First-principles data

compound & symmetry & theory & result \\
\hline
KRb₃Ag₄Se₄ & I4mm, #107 & hybrid DFT (HSE06) & density 5.122 g/cm³; mean distance to the nearest neighbour 3.017 Å; lattice constant a 6.543 Å; lattice constant c 15.79 Å; mean distance from K to its 9 nearest neighbours 3.451 Å; mean distance from Rb to its 9 nearest neighbours 3.515 Å \\
LuYPd4Al2 & P-6m2 & MGGAC & density of states within about 0.2 eV of the Fermi level 0.565 states/eV per atom \\